Calculated properties

According to vdW-DF3-opt1, zinc-blende ZnSe in F-43m (+3.6% shear strain between [110] and [001]) has a calculated band gap of 1.02 eV. Experimentally, unstrained ZnSe (F-43m) has a band gap of 2.58 eV (298 K, direct). At the HSE06 level, NbWRu₆Si₄ in I4/mmm, #139 (uniaxial strain ∥ [001]: +0.5%) shows a calculated band gap of 0.00 eV. At the HSE12s level, Nb₂Ru in P3̄m1, #164 shows a calculated band gap of 0.00 eV. At the PBEsol level, KAuSe in Pnma shows a calculated band gap of 1.86 eV.